Simulation summary

PBEsol run on ordered In0.5Ga0.5Sb (space group P3m1, No. 156) finished: softest optical mode frequency at q = 0 (negative if unstable) = 31.87 cm-1
PBE+D3 run on rhombohedral antimony selenide (space group R-3m, No. 166) finished: softest optical mode frequency at q = 0 (negative if unstable) = 54.07 cm-1